Computed values

the gas-phase reaction chd → cyclo[CH2CHCHCHCHCH] + H (chd: 1,3-cyclohexadiene) was studied in ωB97M-V//PBE0-D3(BJ), where its ΔrH(298 K) equals 312.2 kJ/mol. Within r2SCAN+rVV10//rev-vdW-DF2, the dissociation step *Ti(HCl)NCl3 → *TiNCl3 + *HCl on the (100) facet of TiN terminated by both N and Ti (remark: the same calculation in rev-vdW-DF2 missed its lab check; freeing the products takes more than this barrier; only an estimate, as no saddle converged; a reactant or product has no intact minimum) is found to have an activation energy (Ea) relative to the adsorbed reactant state of 0.25 eV. Within r2SCAN+rVV10//rev-vdW-DF2, Al(CH3)* + H* → Al* + CH4* on the Mo(110) surface (remark: this method puts whole depositions too far uphill) is found to have a reaction energy with each species adsorbed separately of 0.83 eV. The reaction Ru(tmm)(CO)3 → Ru(tmm)(CO)2* + CO (Ru(tmm)(CO)3 = tricarbonyl(trimethylenemethane)ruthenium) at a full inhibitor layer of methanesulfonic acid (bound by MeSO3H + OH* → CH3SO3* + H2O; 0.7 per nm²) on methylated a-SiO2 slab modeling SiOCH, bearing 2.8 Si-CH3 groups and 1.4 OH groups per nm² (slab cell with a surface area of 1.45 nm²) was studied in HSE06-D3(BJ)//r2SCAN+rVV10 (remark: not checked against measurements; one patch of a glass that a learned potential made; the slab may have a lower form), where its transition-state energy relative to the separated reactants equals 1.26 eV, its Ea from the adsorbed state equals 1.83 eV, its transition-state destabilization by the inhibitor (positive if raised), inhibited minus uninhibited surface at their respective best sites equals 0.11 eV, its reaction energy before product desorption, relative to the separated reactants equals 1.01 eV and its reaction energy from the separated reactants to the separated products equals 1.27 eV. Within optB88-vdW//rev-vdW-DF2, Rh(CH2CHCH2)3* dissociation to Rh(CH2CHCH2)2(CH2CHCH)* + H* on the RhAl(110) surface exposing both Al and Rh (remark: the same calculation in rev-vdW-DF2 missed its lab check; the barrier may be too low, as DFT didn't follow the whole path) is found to have an activation energy (Ea) relative to the adsorbed reactant state of 0.61 eV and an apparent activation energy relative to the gas-phase reactant of -0.21 eV. the solution-phase equilibrium [MoO2(C3H2O4)(OH)(H2O)]⁻ ⇄ [MoO3(C3H2O4)(H2O)]²⁻ + H⁺ (solvent: water) (ligand, in any protonation state: malonate) was studied in ωB97M-V/SMD//B3LYP-D4 with 12 explicit outer waters (remark: this method missed its lab check; the method's mean absolute error on like measurements is 1.6 log units), where its dissociation constant (pKa, 25 °C) equals 1.8 and its standard molar Gibbs energy of reaction at 25 °C equals 10.0 kJ/mol. Within rev-vdW-DF2, solid Zn2(C6H19N4Si)2(Et)2 (C6H19N4Si has SMILES CN(C)[Si]([NH-])(N(C)C)N(C)C) (molecular crystal, space group P21/c, 2 formula units per primitive cell) is found to have an average length of the Zn–C bonds of 1.982 Å, an average length of the Zn–N bonds of 2.182 Å, a shortest intermolecular H···H distance of 2.13 Å, a shortest non-bonded C...H distance between molecules of 2.72 Å, a shortest non-bonded N...H distance between molecules of 2.77 Å and a shortest non-bonded Zn...C distance between molecules of 4.26 Å. Within one-shot HSE06 on r2SCAN+rVV10 orbitals and geometries, a free-standing (110) film of 8 cation layers cut from monoclinic (P21/c) ZrO2 (with 3 H2O taken up on each face per 39 Å² cell) (remark: not checked against measurements) is found to have an E − E_ref (ref.: bulk monoclinic P21/c with isolated H2O at 0 K) of -60.2 meV per cation.